Simulation summary

crystal  symmetry  theory  remark  theoretical energy band gap [eV]  observed
C20H18O2N4  P-1, no. 2  HSE06+D3  -  1.33  -
BaSb2Te4  I-42d  HSEsol  -  1.42  -
Zn2SiO4 (zinc silicate)  P4122, no. 91  HSE06  -  4.55  Zn2SiO4 (willemite, R-3): band gap 5.4 eV
Co7Mn3Dy2  P-6m2, no. 187  r2SCAN  4f levels left out  0.00  -
HgAs2S4  P1  r2SCAN  -  1.84  -
LaVS4  P1  r2SCAN+rVV10  -  0.07  -
OsB  I41md  r2SCAN  -  0.00  -
Hf2SrBaN4  Pbca, no. 61  r2SCAN  -  2.36  -